1. a-InGaZnO (In:Ga:Zn = 2:2:1), O atom (bonded to 2 In, 1 Ga and 1 Zn at 1.91 to 2.17 Å), non-defective cell, melt-quench realization 7: LAK on r²SCAN geometries (remark: such values missed their lab check; a learned potential made the glass) ¹⁷O quadrupole coupling C_Q (eQV_zz/h) 1.11 MHz
2. α-quartz SiO2 (P3221), defect pair of arsenic at the silicon position and a hydrogen interstitial, net spin moment: 0 μB for charge +2, 1 μB for charge +1: DD-r²SCAN (remark: it has rearranged away from the named sites; one charge is never the lowest (negative U); the pair isn't bound at some charges; such values missed their lab check) classical (Franck-Condon) emission energy for radiative electron capture at charge +2 2.27 eV, vertical photoionization energy for electron emission from charge state +1 9.77 eV, Eem^vert (h⁺ capture, initial q = +1) 0.81 eV, E_abs for hole photoemission to the valence band from q = +2 (vertical) 8.32 eV
3. α-Al2O3, silver interstitial: HSE06 (remark: the guest may have taken a host atom's site) nearest-neighbour Ag–O distance, charge state +4 1.94 Å, nearest-neighbour Ag–O distance, charge state +3 2.00 Å, nearest-neighbour Ag–O distance, charge state +2 2.00 Å, nearest-neighbour Ag–O distance, charge state +1 2.03 Å
4. one Sb atom on free-standing monolayer 1H-NbS2 with two S vacancies, one in each face and as close as they can be, at the transition state for passing through: rev-vdW-DF2 out-of-plane distance from the centre plane of the sheet 0.25 Å, Sb Bader charge -0.39 e, Hirshfeld spin moment of Sb 0.00 μ_B, total spin magnetic moment 0 μ_B, distance of closest approach between Sb and Nb atoms 2.60 Å, deformation energy of the sheet 2.27 eV
5. gas-phase reaction AsF → As + F: a collision-limit estimate on ωB97M-V//PBE0-D3(BJ) (remark: not checked against measurements) upper bound on log10(k∞/s⁻¹) at 200 °C -30.3, upper bound on log10(k∞/s⁻¹) at 300 °C -22.4, upper bound on log10(k∞/s⁻¹) at 400 °C -16.9
6. amorphous HfO2 with 6.7 OH per nm², N atom (in C11H24HfN3; bonded to H, 2 C and Hf; donating an H bond to O) of reacted HfCp(NMe2)3 (split into C9H17HfN2 (on O) and C2H7N (with H from the slab, with no bond to the surface)), coverage 0.84 per nm²: HSE06 ΔSCF on r²SCAN+rVV10 geometries (remark: its lab check passed, but had no case like this; one small patch, and a learned potential made the glass; other products may be lower) BE(N 1s) relative to E_vac of the surface prior to adsorption (single-line experimental calibration) 403.51 eV
7. BOC(CH3)(CHC(CH3)(O))(a) fragmentation to acac(a) + B(a) on (111)-oriented copper, acac: acetylacetonate: optB88-vdW//rev-vdW-DF2 (remark: the same calculation in rev-vdW-DF2 missed its lab check) intrinsic activation energy of the surface step, from the adsorbed reactant 2.09 eV
8. reduced-density amorphous InGaZnO4 (ρ = 5.53 g cm⁻³), O atom (bonded to 2 In and 2 Zn; 2.96 Å from the defect) at interstitial H (charge -1; as a hydroxyl; nearest metals Ga at 2.6 Å, Ga at 2.7 Å, Zn at 2.8 Å, In at 2.9 Å and In at 3.0 Å): HSE06 on r²SCAN geometries (remark: such values missed their lab check; a learned potential made the glass; metals trap two of the electrons, and in HSE06 such forms are almost never as stable as charge +1; includes a lasting rearrangement of the glass) ¹⁷O quadrupole coupling C_Q (eQV_zz/h) 2.36 MHz
9. elementary step CH3CO* + O* → CH2CO* + OH* on Ru(0001): harmonic transition-state theory on optB88-vdW//rev-vdW-DF2 (remark: the same calculation in rev-vdW-DF2 missed its lab check on barriers; the barrier may be too low, as DFT didn't follow the whole path) log10 of the forward rate constant in site⁻¹ s⁻¹ at 200 °C and unit coverages -2.2, log10 of the forward rate constant in site⁻¹ s⁻¹ at 300 °C and unit coverages 0.2, log10 of the forward rate constant in site⁻¹ s⁻¹ at 400 °C and unit coverages 2.0, common logarithm of the rate constant of the back reaction in s⁻¹ per site, at 300 °C and unit coverages 5.9
10. Si(001)-(2×1) slab with the remaining surface sites passivated by hydrogen, band of the wag of SiH2 bonded to Ge and Si (one mode per cell) at the reacting site after the step Si2H6(g) → Si2H5* + H* (at the two atoms of one dimer (bare Si and bare Ge)), computational cell 2.4 nm² in area: rev-vdW-DF2 (remark: the product may have lower forms) harmonic frequency ω 668 cm-1
11. bixbyite In2O3, strontium at the indium position, S6 site of the In sublattice, net charge -1, 1x10^20 defects per cm^3, RTA solution at 300 K, ignoring scattering by free electrons and holes: r²SCAN + T-matrix and Boltzmann transport (remark: this method missed its lab check on dopants that give free carriers; the defect's scattering is probably a little low) phonon frequency at 50% cumulative lattice thermal conductivity 1.4 THz, mean free path below which phonons carry 50% of the heat 130 nm
12. beta-Si3N4 (P63/m), tantalum at the silicon position, charge 0, spin 1/2, about Cs symmetry, nucleus: N with 3 Si at 1.74 to 1.76 Å, 3.16 Å from the atom with the most spin: r²SCAN on HSE06 geometries ¹⁴N NQCC -2.18 MHz, ∫(ρ↑ − ρ↓) dV over the atom's Voronoi cell 0.030 electrons
13. gaseous IrOBr, name: bromooxoiridium: r²SCAN-D4//ωB97X-D3(BJ) (remark: not checked against measurements) vertical ionization energy 9.73 eV, adiabatic IP 9.63 eV, EA_v 2.35 eV
14. NH2 adsorbed on Mo(321) with an F precoverage of 7.2 nm⁻², slab area 1.11 × 10⁻¹⁴ cm² per cell: r²SCAN+rVV10//rev-vdW-DF2 (remark: the same calculation in rev-vdW-DF2 missed its lab check on clean surfaces) formation energy (reference species: NH3(g), H2(g)) -1.32 eV, ΔE_ads relative to the clean surface (positive = weaker adsorption) 0.54 eV
15. NiO(100) at zero adsorbate coverage, etch step *OH + *OH → *O + H2O(g) (H2O forming from OH and a neighbouring OH; once the site has reacted with 2 HCl), periodic surface cell, 1.38 nm² in area: r²SCAN+rVV10 (remark: not checked against measurements; no Hubbard U) energy of the desorbed gaseous product relative to its adsorbed state 0.04 eV
16. a-InGaZnO (In:Ga:Zn = 2:1:1), O atom (bonded to 1 In, 2 Ga and 1 Zn; to 2 Ga and 1 Zn without the defect; 3.95 Å from the defect) at an O vacancy holding two H (charge 0; as two H on metals; the missing O was bonded to 4 In; nearest metals In at 1.9 Å, In at 2.4 Å, In at 2.6 Å, In at 3.5 Å and In at 3.6 Å): LAK on r²SCAN geometries (remark: such values missed their lab check; a learned potential made the glass; includes a lasting rearrangement of the glass) ¹⁷O quadrupole coupling C_Q (eQV_zz/h) 2.53 MHz
17. wurtzite-type Al0.67Sc0.33N with lutetium substituted on 8.33% of the cation sites, zero external stress, random alloy modelled by one Al28Sc16Lu4N48 SQS: r2SCAN static dielectric constant perpendicular to c at fixed strain 9.85, clamped static relative permittivity along the c axis 13.63
18. wurtzite BeO, carbon at the beryllium position: DD-RSH-CAM nearest-neighbour C–O distance, charge state +2 1.40 Å, off-center displacement of C (charge state +2) 0.00 Å, nearest-neighbour C–O distance, charge state +1 1.39 Å, off-center displacement of C (charge state +1) 0.31 Å, nearest-neighbour C–O distance, charge state 0 1.45 Å, off-center displacement of C (charge state 0) 0.89 Å